DFT results

We ran r2SCAN on Tl3Mg2ZnF9 in P-3m1 and found that its field gradient Vzz (Mg) is 0.02 ×10²¹ V/m², its field gradient's asymmetry (Mg) is 0.00, its quadrupole coupling size (Mg) is 0.094 MHz, its highest NQR line (Mg) is 0.028 MHz, its field gradient Vzz (Zn) is -0.10 ×10²¹ V/m² and its field gradient's asymmetry (Zn) is 0.00.
We ran r2SCAN on Cs2PbZrO4 in Pmmn and found that its electrons per atom (filled shells, Zr 4d) is 2.1, its band centre from the valence band top (filled shells, Zr 4d) is -2.16 eV, its electrons per atom (filled shells, O 2p) is 5.0 and its band centre from the valence band top (filled shells, O 2p) is -1.52 eV.
When SrNiHfS3 in P21/m is calculated with r2SCAN, the resistivity times mean free path along worst axis is 307 ×10⁻¹⁶ Ω m² and the spin polarisation of current is 11 %.
When V2O3(OH)2 in C2/m is calculated with r2SCAN+U+rVV10, the hole mass within layers is 3.2 m_e, the hole density of states mass is 7.7 m_e, the effective density of valence states at 300 K is 5.3e+20 per cm³, the distance to the next valence band of its spin is 0.05 eV and the distance to the valence top of the other spin is 1.32 eV.
When TiPt4Zn2Ga in P4/mmm is calculated with r2SCAN, the elastic constant (C11) is 308 GPa, the elastic constant (C12) is 130 GPa, the elastic constant (C13) is 138 GPa, the elastic constant (C33) is 378 GPa, the elastic constant (C44) is 74.3 GPa and the elastic constant (C66) is 5.7 GPa.
When CrNi6Ir in I4/mmm is calculated with r2SCAN, the plasma frequency is 4.34 eV, the rms Fermi velocity is 2.47 ×10⁵ m/s, the resistivity times mean free path is 7.68 ×10⁻¹⁶ Ω m², the lowest plasma frequency is 4.17 eV, the highest plasma frequency is 4.42 eV and the resistivity times mean free path along best axis is 7.40 ×10⁻¹⁶ Ω m².
We ran r2SCAN on YTiB4 in P6/mmm and found that its states at the Fermi level per eV per atom of its element (Y 4d) is 0.53, its states at the Fermi level per eV per atom of its element (Ti 3d) is 0.54 and its states at the Fermi level per eV per atom of its element (B 2p) is 0.078.
We ran r2SCAN+rVV10 on Fr2KTaTe4 in I-42m and found that its energy above hull is 4 meV/atom, its density is 5.40 g/cm³ and its formation energy with spin-orbit coupling is -0.925 eV/atom.
When TiPdPb in F-43m is calculated with r2SCAN, the gap slope with pressure is 3.5 meV/GPa, the computed gap slope with log volume is -0.41 eV, the computed least direct gap slope with log volume is -1.84 eV and the hydrostatic bulk modulus is 119 GPa.
When Mo3S3Br in R-3 is calculated with r2SCAN, the density is 5.53 g/cm³.
When Cs3CuHf2Te10 in P-1 is calculated with HSE06, the computed least direct gap is 1.82 eV, the computed band gap with spin-orbit coupling is 1.67 eV and the computed least direct gap with spin-orbit coupling is 1.74 eV.
When SrPmAl3O7 in Cmm2 is calculated with r2SCAN, the volume is 13.2 Å³/atom.
We ran r2SCAN shifted to the HSE06 gap on Sr4PbPt4O11 in P-1 and found that its refractive index at long wavelengths is 2.50, its electronic permittivity is 6.23, its refractive index at 589 nm is 2.77, its birefringence at long wavelengths is 0.048, its birefringence at 589 nm is 0.074 and its onset of direct absorption at 1 per μm is 2.22 eV.
When Nb2WSe2S4 in Cm is calculated with r2SCAN+rVV10, the mean Bader basin volume (Nb) is 12.7 Å³, the mean Bader basin volume (W) is 14.0 Å³, the mean Bader basin volume (Se) is 24.8 Å³ and the mean Bader basin volume (S) is 22.6 Å³.
When Sc4CoPd2 in R-3m is calculated with r2SCAN, the largest spin moment within a sphere is 1.20 μB.
When EuRuB4 in Pbam is calculated with r2SCAN, the net magnetic moment is 1.04 μB/atom.
When Fe2CoNi5 in Pbam is calculated with r2SCAN, the volume is 10.9 Å³/atom.
When SrPbCdO2Br2 in Cm is calculated with r2SCAN, the elastic constant (C44) is 18.8 GPa, the elastic constant (C55) is 14.5 GPa, the elastic constant (C66) is 18.5 GPa, the elastic constant (C15) is -5.7 GPa, the elastic constant (C25) is -0.8 GPa and the elastic constant (C35) is -3.8 GPa.
We ran r2SCAN on Ca2Pt4AgSb3 in P-4m2 and found that its volume is 21.9 Å³/atom.
We ran r2SCAN+U on BaSr7MnFe7O24 in R3m and found that its formation energy is -2.26 eV/atom.
When ZnFeP2O7 in P-1 is calculated with r2SCAN+U, the net magnetic moment is 0.00 μB/atom.
When K5RhO4F2 in Amm2 is calculated with r2SCAN, the mean electron effective mass is 10.00 m_e.
We ran r2SCAN on Ca2NiPdZn in Imm2 (remark: metallic, and in good metals electrons carry most of the heat) and found that its electronic thermal conductivity by Wiedemann Franz at 300 K is 65 W/(m K), its bulk over shear modulus is 2.27, its longitudinal sound speed is 4.55 km/s, its transverse sound speed is 2.40 km/s, its mean sound speed is 2.68 km/s, its Debye temperature is 294 K and its minimum lattice thermal conductivity is 0.70 W/(m K).
We ran r2SCAN on MgGa6 in P4/nbm and found that its resistivity times mean free path along worst axis is 17.4 ×10⁻¹⁶ Ω m².
When BaAlV2O8 in P-3m1 is calculated with r2SCAN, the states at the Fermi level is 0.41 per eV per atom.
We ran r2SCAN+U on YbCoB5O10 in P21/c and found that its distance to the next valence band of its spin is 0.00 eV.
When CsInI4 in P21/c is calculated with r2SCAN+rVV10 shifted to the HSE06 gap, the refractive index at long wavelengths is 1.99, the electronic permittivity is 3.94, the refractive index at 589 nm is 2.07, the birefringence at long wavelengths is 0.028, the birefringence at 589 nm is 0.030 and the Abbe number is 14.
We ran r2SCAN+rVV10 on Pd(SO4)2 in C2/m and found that its gap slope with pressure is 7.5 meV/GPa, its computed gap slope with log volume is -0.12 eV, its computed least direct gap slope with log volume is 0.56 eV and its hydrostatic bulk modulus is 16.5 GPa.
When Li2CaGeSe4 in I-42m is calculated with r2SCAN, the field gradient Vzz (Li) is 0.189 ×10²¹ V/m², the field gradient's asymmetry (Li) is 0.00, the quadrupole coupling size (Li) is 0.183 MHz, the highest NQR line (Li) is 0.091 MHz, the field gradient Vzz (Ca) is -0.65 ×10²¹ V/m² and the field gradient's asymmetry (Ca) is 0.00.
When Ni2GeSi in Pmn21 is calculated with r2SCAN, the interband ε2 (0.5 eV) is 23, the interband ε2 (0.75 eV) is 20, the interband ε2 (1 eV) is 14, the interband ε2 (1.25 eV) is 16, the interband ε2 (1.5 eV) is 19 and the interband ε2 (2 eV) is 22.
When NiGaO3 in P-1 is calculated with r2SCAN+U, the gap slope with pressure is 6.2 meV/GPa, the computed gap slope with log volume is -1.30 eV, the computed least direct gap slope with log volume is -0.75 eV, the log moment slope with log volume is 1.44 and the hydrostatic bulk modulus is 208 GPa.
We ran r2SCAN+U on SrBiCoRuO6 in Pc and found that its electrons per atom (filled shells, Ru 4d) is 5.6, its band centre from the valence band top (filled shells, Ru 4d) is -4.18 eV, its electrons per atom (filled shells, O 2p) is 5.0 and its band centre from the valence band top (filled shells, O 2p) is -3.15 eV.